Calculated properties

| Compound | System | Method | Remark | XPS chemical shift ΔEb of the In 3d level relative to its mean in the defect-free film [eV] |
|---|---|---|---|---|
| reduced-density amorphous InGaZnO4 (ρ = 5.53 g cm⁻³) | In atom (neighbours O at 2.03, 2.10, 2.13 and 2.18 Å; H at 1.94 Å; nearest metal In at 3.21 Å; 1.94 Å from the defect) at an O vacancy holding one H (charge -1; as H on metal; the missing O was bonded to 3 In and 1 Zn; nearest metals In at 1.7 Å, Zn at 2.0 Å, In at 2.5 Å, In at 2.7 Å and In at 2.8 Å) | r2SCAN ΔSCF | not checked against measurements; a learned potential made the glass; it may ionize in a larger cell; metals trap two of the electrons, and in HSE06 such forms are almost never as stable as charge +1; without the cell's charged background, about 0.2 eV higher per unit of positive charge | -0.20 |